Crystal, Method, Remark, κ_AF at 300 K [W m-1 K-1], D_th at 300 K [mm²/s]
amorphous Si62Al38 oxynitride with 15% N, r2SCAN+rVV10, a learned potential made the glass; the cells have voids; this method failed its lab check; its conductivities tend to be low, 1.08, 0.540
"amorphous Zr–Ta–O (24.4 at.% Zr, 7.7 at.% Ta and 67.9 at.% O)", r2SCAN+rVV10, a learned potential made the glass; this method failed its lab check; its conductivities tend to be low, 0.943, 0.382
amorphous GeSb2Te4, r2SCAN+rVV10, a learned potential made the glass; this method failed its lab check; its conductivities tend to be low, 0.166, 0.139
"amorphous Al–Hf–Zr–Si–O (23.5 at.% Al, 6 at.% Hf, 6 at.% Zr, 1.9 at.% Si and 62.8 at.% O)", r2SCAN+rVV10, a learned potential made the glass; this method failed its lab check; its conductivities tend to be low, 1.05, 0.428